{"formula": "niobium(V) oxide", "sg": "P1, triclinic", "case": "O-site S, Wyckoff position 1a (0.62, 0.4, 0.85)", "xc": "r2SCAN with HSE06 band edges", "remark": "further charges may be stable", "transition level ε(2+/0) measured from the VBM [eV]": 2.04, "transition level ε(2+/0) measured down from the CBM [eV]": 1.01}